r²SCAN+D3(BJ) run on BiAs5S2Te7 [Cm] finished: volume = 28 Å³/atom
OFR2 run on ZrRhPdCo [Pmmm] finished: volume = 15 Å³/atom